Calculated properties

Q: What does DFT-HSE06 give for Al3B5N8 (space group Cm)?
A: The calculated largest gap near EF is 4.651 eV and the calculated highest occupied to lowest unoccupied eigenvalue gap is 4.651 eV.

Q: What does DFT-HSE06 give for trigonal Cd4Mg2S5Se (space group P3m1)?
A: The calculated largest gap near EF is 2.489 eV and the calculated highest occupied to lowest unoccupied eigenvalue gap is 2.489 eV.

Q: What does DFT-PBEsol give for orthorhombic CdO4SiZn (space group I2_12_12_1)?
A: The calculated largest gap near EF is 2.074 eV and the calculated highest occupied to lowest unoccupied eigenvalue gap is 2.074 eV.

Q: What does DFT-PBE give for PbSnSTe (space group R3m)?
A: The calculated largest gap near EF is 0.448 eV and the calculated highest occupied to lowest unoccupied eigenvalue gap is 0.448 eV.